DFT results

pyrite-type ruthenium disulphide, +1.5% biaxial strain in the (001) plane by DFT-PBEsol → calculated smallest direct gap 0.737 eV; vs lab value: unstrained RuS2 (Pa-3): smallest direct gap 1.85 eV
ordered Hf0.5Zr0.5O2 (P21/c) by HSE06@PBE → calculated smallest direct gap 5.589 eV
ordered AlP0.25As0.75 (P3m1) by DFT-HSE06 → calculated smallest direct gap 2.495 eV
baddeleyite-type titania (P21/c) by PBE0 → calculated smallest direct gap 4.571 eV; vs lab value: TiO2 (anatase, I41/amd): smallest direct gap 3.5 eV
lithium fluoride (LiF), at 6 GPa by LAK → calculated smallest direct gap 11.00 eV; vs lab value: LiF (Fm-3m) at ambient pressure: band gap 13.6 eV (direct)
Hf3S5Se, 2D form by HSE06@PBE → calculated smallest direct gap 1.971 eV
Al2B3N5 (R3m) by DFT-r2SCAN → calculated smallest direct gap 4.413 eV
Cs4As3Cl3 (Cm), -2% biaxial strain in the (001) plane by HSE06@PBE → calculated smallest direct gap 1.034 eV
Br2INaSn (P4/mmm) by HSE06@PBE → calculated smallest direct gap 0.580 eV
cubic stannic oxide (Pa-3), +2% biaxial strain in the (111) plane by PBE0@PBE → calculated smallest direct gap 2.122 eV; vs lab value: unstrained SnO2 (rutile, P42/mnm): band gap 3.6 eV (single crystal)
AlAsPTl (Pmm2), on the lattice of InAlPAs by DFT-HSE06 → calculated smallest direct gap 1.047 eV
MoSSe, sheet by DFT-r2SCAN → calculated smallest direct gap 1.611 eV
Pb2SSe, sheet by HSE03 → calculated smallest direct gap 1.834 eV
AlGaIn2S6 (Cm) by DFT-PBE → calculated smallest direct gap 1.329 eV
ordered Ge0.25Si0.75O2 (C2/m), +1.6% biaxial strain in the (001) plane by DFT-PBE → calculated smallest direct gap 3.313 eV
LaMgO4Sc (I4mm) by GW (G₀W₀@PBE) → calculated smallest direct gap 4.589 eV